Simulation summary

With DFT-HSE06, we obtain for a V_As center in ZB gallium arsenide (S = 1/2 center, net charge +2, symmetry ~C3v) (remark: this charge is never the stable one) a summed spin population Σρ(As) of 0.20 electrons and a summed spin population Σρ(Ga) of 0.80 electrons.